Formula, Space group, System, Method, Remark, Result
an adlayer of C2H5 on Al-terminated γ-TiAl(110), -, 1.37 nm² cell, rev-vdW-DF2, the surface itself rearranges, "φ (coverage 4.4 nm⁻²) 4.32 eV; adsorbate Bader charge, averaged over the adlayer, at 4.4 adsorbates/nm² -0.75 e; φ (coverage 5.1 nm⁻²) 4.35 eV; adsorbate Bader charge, averaged over the adlayer, at 5.1 adsorbates/nm² -0.73 e; φ (coverage 5.8 nm⁻²) 4.12 eV; adsorbate Bader charge, averaged over the adlayer, at 5.8 adsorbates/nm² -0.76 e"
cubic molybdenum (Mo), No. 229, "unsupported (100) film with a thickness of 1.1 nm, made, 7-atomic-layer slab, ordered F adsorption on the top side at a coverage of 10.1 × 10¹⁴ atoms/cm²", r²SCAN, this method missed its lab check on elements' work functions, work function Φ averaged over both faces 4.66 eV
an adlayer of CH3 on Si-terminated CoSi2(111), -, 1.12 nm² cell, rev-vdW-DF2, "at best metastable in rev-vdW-DF2; a forced packing, past saturation", "φ (coverage 12.6 nm⁻²) 3.62 eV; adsorbate Bader charge, averaged over the adlayer, at 12.6 adsorbates/nm² -0.59 e"
RuAl, Pm-3m, "free-standing 1.81 nm thick (111) film, 21 atomic layers, both faces Al-terminated", r²SCAN, this method missed its lab check on elements' work functions, Φ 4.51 eV